Simulation summary

| Compound | Symmetry | Case | Theory | Remark | Result |
|---|---|---|---|---|---|
| Ge(100)-(2×1) with one OH and one H coadsorbed on each dimer in a non-alternating arrangement along the row | - | surface O atom (bonded to Ge, and to Zr of the adsorbate; 0.1 Å above the adsorbate-free surface's top heavy atom) beside the adsorbed product of the step O-H* + ZrCl4 → O-ZrCl3* + HCl, at a coverage of 0.78/nm² | r²SCAN on r²SCAN+rVV10 geometries | the product may have lower forms | Q_Bader of O (ground state) -1.20 e; final-state partial charge on O from Bader analysis, including the charge of the core hole -0.75 e |
| α-quartz SiO2 | - | Ga atom occupying a Si lattice site complexed with Cu in an interstitial position (Ga_Si–Cu_i), charge 0, atom: Cu with 4 O at 1.98 to 2.41 Å, part of the defect | r²SCAN | - | QTAIM atomic charge of Cu in the ground state 0.70 e |
| otherwise H-covered Si(111) | - | reaction Br* + H* → HBr(g) (recombinative desorption) at two neighbouring top atoms (Si-Br and Si-H), 1.15 nm² cell | r²SCAN+rVV10 | the saddle covers only part of the step | change in outward dipole moment per cell from the initial surface to the transition state -0.30 e Å; Hirshfeld charge Q_Hirsh (reacting H, TS) -0.03 e; Hirshfeld charge Q_Hirsh (reacting Br, TS) -0.16 e |
| Rh-substituting Sn at the [001] symmetric tilt Σ5 (310) grain boundary in CsCl-type RhAl | - | substitutional at the most compressed Rh site, one solute per 0.84 nm² | r²SCAN | not checked against measurements | energy of the segregated solute minus that of the solute on a substitutional site in bulk RhAl -0.68 eV |
| amorphous In-Ga-Zn oxide (In:Ga:Zn = 1:3:6) | - | Zn atom (bonded to 5 O; 3.91 Å from the defect) at an O vacancy with one H 4.0 Å away (charge -1; as H on metal; the missing O was bonded to 2 Ga and 2 Zn; the metals nearest to the vacant site are Ga at 1.3 Å, Zn at 1.8 Å, Zn at 2.0 Å, Zn at 3.1 Å and Ga at 3.6 Å) | r²SCAN | not checked against measurements; a learned potential made the glass; metals trap two of the electrons, and in HSE06 such forms are almost never as stable as charge +1; includes a lasting rearrangement of the glass; without the cell's charged background, about 0.2 eV higher per unit of positive charge; with the core hole its sign may differ | initial-state chemical shift of the Zn 1s binding energy from its mean in the defect-free film -0.13 eV; Zn 1s binding energy shift without final-state effects, relative to the same atom in the absence of the defect -0.08 eV |
| Co_Cu in Cu(100) (site depth 1.8 Å) | - | - | r²SCAN+rVV10 on rescaled rev-vdW-DF2 geometries | the same calculation in rev-vdW-DF2 missed its lab check on pure metals; its moment differs between functionals, so its structure may too; a lower magnetic state may have been missed | substitution energy relative to bulk Cu and ferromagnetic bulk Co 0.55 eV |
| Th substituting for Ir at the Σ5 (310)[001] symmetric tilt grain boundary in fcc Ir | - | one Th atom per 0.23 nm² of boundary, pulled along its normal at 0 K with the lateral lattice held, 44-site bicrystal 3.9 Å across at its narrowest with boundaries 14 Å apart, strain counted from the clean bicrystal's length | r²SCAN | a rearranged structure's, as its atoms slid first | most-stretched Ir–Ir bond length at peak stress 3.80 Å; radius of the largest void, to the nearest nucleus, at the highest stress 2.4 Å; largest lateral slip between neighbouring atoms at the highest stress 0.6 Å |
| β-Ga2O3 | C2/m | Fe on Ga's site next to Hf on Ga's site, charge +1, spin 5/2, on the Ga site with 6 O at a mean 2.00 Å and the Ga site with 6 O at a mean 2.00 Å, about C1 symmetry, nucleus: Ga with 4 O at 1.83 to 1.86 Å, 3.29 Å from the atom with the most spin | HSE | the isotropic part lacks core polarization | isotropic hyperfine parameter a(⁶⁹Ga) 5.35 MHz; dipolar hyperfine coupling T(⁶⁹Ga) (A∥ = A_iso + 2T) 0.83 MHz |
| Nb | Im-3m | Pt_Nb at the 1/2⟨111⟩ edge dislocation, b = 1/2⟨111⟩, line direction ⟨112⟩, slip plane (110), defect spacing of 8.0 Å along the line | GGA-PBEsol | - | nearest-neighbor distance of Pt at the dislocation core 2.58 Å; Löwdin atomic charge of Pt at the dislocation core 0.40 e; lowest-energy site to core center distance 0.8 Å; Voronoi excess volume of its most favourable core site before segregation -3.1 % |
| non-crystalline In–Ga–Zn oxide with [In]:[Ga]:[Zn] = 2:1:2 | - | In atom (bonded to 4 O at 2.01 to 2.09 Å), pristine, quenched model 7 | HSE06 on r²SCAN geometries | such values missed their lab check, which had only other elements; a learned potential made the glass; the sign means little, as η is near 1 | C_Q(¹¹⁵In) 184 MHz |
| rutile SnO2 | P42/mnm | Ga on Sn's site next to N on O's site, charge -1, spin 1/2, about C2v symmetry, nucleus: Ga with 5 O at 1.98 to 2.04 Å and 1 N at 2.03 Å, part of the defect, 2.03 Å from the atom with the most spin | PBEsol on HSE06 geometries | the isotropic part lacks core polarization | isotropic hyperfine parameter a(⁶⁹Ga) -92.1 MHz; dipolar hyperfine coupling T(⁶⁹Ga) (A∥ = A_iso + 2T) -0.80 MHz |
| superlattice of alternating rutile TiO2 and SiO2 layers in the (101) orientation | - | 3 + 1 cation planes per period, cell relaxed to zero stress, P21/c | GGA-PBEsol | not checked against measurements | min. optical phonon freq. at Γ (48 atoms/cell, no NAC) 61 1/cm; frequency of the highest zone-center optical mode (48 atoms per cell, no LO/TO splitting) 828 1/cm |
| individual In atom on the (111) surface of Pt | - | - | transition-state theory on PBEsol with r²SCAN+rVV10's prefactor | the same calculation in r2SCAN+rVV10 missed its lab check on barriers; only a scale, as the barrier is under 3 kT | rate constant k_hop(250 °C) per path, easiest direction 1.4e+11 s⁻¹; rate constant k_hop(400 °C) per path, easiest direction 2.4e+11 s⁻¹ |
| ordered Hf0.5Zr0.5O2 | Pc | Mg atom occupying a Hf lattice site complexed with an O monovacancy (MgHf–VO), ordered alloy, ground-state structure in each charge state | HSE | not checked against measurements | acceptor ionization energy (0/-) 4.44 eV; pressure coefficient of ε(0/-1) − EV 1 meV/GPa; linear pressure coefficient of E_CBM − ε(0/-1) 10 meV/GPa |
| hexagonal La2O3 | - | Al atom occupying a La lattice site complexed with a Sr atom occupying a La lattice site (AlLa–SrLa), charge 0, spin 1/2, about C1 symmetry, nucleus: O with 4 La at 2.38 to 2.47 Å, 2.91 Å from the atom with the most spin | r²SCAN on HSE06 geometries | a lower, rearranged state exists | ¹⁷O quadrupole coupling constant -1.01 MHz; site spin magnetisation (Voronoi-cell integration) 0.042 electrons |
| TaN(100) (cubic, clean, distorted) | - | N atom (bonded to C and N, and to Ta of the surface) of intact adsorbed benzotriazole, at a coverage of 0.65/nm² | RPBE ΔSCF on r²SCAN+rVV10 geometries | its lab check passed, but had no case like this; the thin slab distorts; the surface is metastable, as it has a lower form; the slab is probably too thin, so it may be 0.4 eV off | N 1s core-level binding energy relative to EF (calibrated against one experimental peak) 398.80 eV; XPS chemical shift of N 1s from the substrate component 0.35 eV |
| H2O2(ad) → 2 OH(ad) on Rh(111) (PF3 precoverage: 3.0 nm⁻²) | - | 1.01 nm² surface supercell | harmonic transition-state theory on rev-vdW-DF2 | this method missed its lab check on clean surfaces' barriers; any barrier to entering the layer is left out | common logarithm of the reaction probability per surface collision from the gas phase at 300 °C, layer blocking not included 0.0 |
| amorphous Al2O3 on amorphous InGaZn4O7 | - | Zn atom (bonded to 2 O at 2.00 to 2.15 Å and 1 Al at 2.77 Å; 1.2 Å from the defect's centre; 0.6 Å into the amorphous InGaZn4O7 from the interface) at an O vacancy (charge 0; 0.1 Å into the amorphous Al2O3 from the interface) in a stack | PBEsol ΔSCF on HSE06 geometries | atoms' shifts narrowly missed their lab check; one small model of the interface; includes a wider rearrangement of the stack | Zn 2p BE shift vs. the same atom without the defect -0.09 eV; initial-state term of ΔEB(Zn 2p) relative to the same atom in the defect-free model 0.87 eV; core-hole screening contribution to the Zn 2p shift with respect to the same atom in the absence of the defect -0.96 eV |
| GaAlAs2 in the P-4m2 structure with 3.12% substitution of Al by Zn (3.4×10²⁰ cm⁻³) | - | non-SOC calculation, ordered alloy host at its undoped r2SCAN lattice constants, periodic neutral impurity array | TASK on r²SCAN geometries | not checked against measurements | hole Fermi energy measured down from the top of the valence band 0.121 eV; energy difference between the conduction band edge and the Fermi level (Ec − EF) 2.065 eV |
| the aqueous cleavage of the Ge-O bond of Ge(OH)-OGeOH (a cluster model of GeO) by HF | - | 3 further explicit waters, etchant at 1 mol/L, associative path | LC-ωPBE-D3(BJ)/SMD//B3LYP-D4 | this method missed its lab check; rough, as its top isn't a saddle | effective activation Gibbs energy at 25 °C (maximum rise above the lowest preceding minimum, reactants included) 25.1 kJ/mol; log10 k (Eyring, per bond, k in s⁻¹, 25 °C, 1 M etchant) 8.4 |
| Au replacing one Si atom near the interface of the SiO2/Si(001) stack after H addition | - | z = 3.6 Å into Si, with z = 0 at interface 1 | HISS | one site in one model; not checked against measurements | E_bind (isolated H atom reference, EF = E_CBM(Si), > 0 if bound) 2.24 eV |
| 4H-SiC | - | Mg atom occupying a Si lattice site complexed with a vanadium atom occupying a Si lattice site, 4H polytype, charge -2, spin 1/2, on the quasi-cubic site of Si and the quasi-cubic site of Si, about C1 symmetry, nucleus: Si with 4 C at 1.81 to 1.90 Å, 3.1 Å from the atom with the most spin | HSE | the isotropic part lacks core polarization | weakest principal silicon-29 hyperfine coupling -24.5 MHz; intermediate-magnitude principal value of the ²⁹Si hyperfine tensor -25.1 MHz; silicon-29 hyperfine interaction along the principal axis of strongest coupling -29.9 MHz |
| gaseous nitrosyl fluoride (FNO) | - | O atom (bonded to N), isolated gas-phase molecule | all-electron r²SCAN ΔSCF on r²SCAN+rVV10 geometries | - | oxygen 1s core-electron binding energy shift (ΔCEBE) from O bonded to 2 H in gaseous H2O 3.83 eV |
| HNMe2 adsorbed on zinc-blende ZnS(110), with one H2S for each top Zn, a third of them split into SH and H | - | coverage 0.82 per nm², reacted: C2H8N (with H from the surface, unbound) | RPBE-D3//r²SCAN+rVV10 | not checked against measurements; the surface is metastable, as it has a lower form; other products may be lower | reaction energy for chemisorption from the gas, with reaction at the surface (negative = exothermic) -1.16 eV |
| Zn-on-Si substitutional defect near the amorphous SiO2/amorphous InGaZnO4 heterointerface | - | 1.0 Å deep in the a-SiO2 layer measured from interface 1, bonded to 4 O | HSE | one site in one model; includes a wider rearrangement of the stack; involves a charge at which the stack's own anions bond to each other; not converged with the cell's size; this method missed its lab check | U_eff (q = +1) 1.90 eV; U_eff (q = 0) -2.36 eV |
| interface model of monoclinic HfO2(001) on a-SiO2 | - | Si atom (bonded to 4 O at 1.62 to 1.67 Å; 5.1 Å from the defect's centre; 0.6 Å into the amorphous SiO2 from the interface) at interstitial H (charge +1; 0.6 Å into the amorphous SiO2 from the interface) in a stack | r²SCAN ΔSCF on HSE06 geometries | atoms' shifts narrowly missed their lab check; one small model of the interface; the frozen core made Si's shifts 12% too large in test molecules | core-level shift (CLS) of Si 2p from its mean binding energy inside the pristine (defect-free) amorphous SiO2 0.13 eV |
| baddeleyite (ZrO2) | - | Al atom occupying a Zr lattice site complexed with H in an interstitial position (Al_Zr–H_i), q = +1, S = 1/2, approximately C1 symmetry | DD-PBE0 on HSE06 geometries | a lower, rearranged state exists | net spin magnetization summed over all Al sites 0.00 electrons; net spin magnetization summed over all H sites 0.00 electrons; net spin magnetization summed over all O sites 1.04 electrons; net spin magnetization summed over all Zr sites -0.03 electrons |
| polar orthorhombic (Pca21) HfO2 with In on 6.25% of the cation sites and compensating vacancies on 1.56% of the O sites | - | (001) film at +2% biaxial strain, one quasi-random Hf30In2O63 cell, uniform polarization reversal with oxygen crossing the cation planes, through Pbcm | GGA-PBEsol | the same calculation in r2SCAN+rVV10 missed its lab check; real films switch at far lower fields | intrinsic coercive field for forward switching, from the steepest slope of the energy path 19.4 MV/cm; intrinsic Ec from the steepest slope of the path (backward) 17.0 MV/cm |
| surface-bound O2 on aluminum-terminated Ni2Al3(10-11) | - | - | rev-vdW-DF2 | some starts fell apart, so it may be short-lived | smallest bond length between O of the adsorbate and Al of the surface 1.85 Å; d(O–O) in the adsorbate 1.53 Å |
| OH⁻-induced splitting of the Si–N bond of the water-solvated silicon nitride cluster Si(NH2)2(OH)-NHSiH3 | - | with 4 extra explicit water molecules and 1 M etchant, via an associative route | r²SCAN-D4/SMD//B3LYP-D4 | this method missed its lab check; in ωB97M-V/SMD it lies below a neighboring minimum, so is no barrier from that side | free energy of the third activated complex (H transfer) relative to the sum of the individual reactant free energies at 25 °C 27.6 kJ/mol; Gibbs free energy of the fourth transition state (H transfer) relative to the separated reactants at 25 °C 24.7 kJ/mol; G_rel (TS5, H transfer, 25 °C, zero at separated reactants) 13.2 kJ/mol |
| acac elimination, SiCl3OC(CH3)(CHC(CH3)(O))* → acac* + SiCl3*, on Ni/Si-terminated NiSi(010) (b < a < c axis convention) | - | acac: acetylacetonate | rev-vdW-DF2 | this method missed its lab check; a lower, chelated state may have been missed; the path may rise further; only an estimate, as no saddle converged | activation barrier relative to the adsorbed reactant 0.44 eV |
| amorphous In-Ga-Zn oxide (In:Ga:Zn = 1:2:1) | - | O atom (bonded to 1 In, 1 Ga and 1 Zn at 1.85 to 2.04 Å), defect-free, quenched sample 5 | r²SCAN | such values missed their lab check; a learned potential made the glass | electric quadrupole coupling constant C_Q of the O-17 nucleus 4.55 MHz; electric-field-gradient (EFG) asymmetry η 0.16 |